{"compound": "Nb2V3Ru", "space_group": "Cmmm", "method": "GGA-PBEsol", "remark": "doubtful: two programs disagree under PBEsol", "refractive index at a wavelength of 589 nm": 3.053, "imaginary refractive index (589 nm)": 3.951}
{"compound": "wurtzite SiC", "system": "S_C, 1 in 18", "method": "r²SCAN", "refractive index at a wavelength of 589 nm": 1.818, "imaginary refractive index (193 nm)": 1.666}
{"compound": "D019 InNi₃", "method": "GGA-PBEsol", "refractive index at a wavelength of 589 nm": 2.208, "refractive index at a wavelength of 193 nm": 1.370, "imaginary refractive index (193 nm)": 1.848}
{"compound": "CuAgHgSiSe2Te2", "space_group": "Aem2", "method": "GGA-PBEsol", "remark": "doubtful: two programs disagree under PBEsol", "refractive index at a wavelength of 589 nm": 3.243, "imaginary refractive index (589 nm)": 1.425}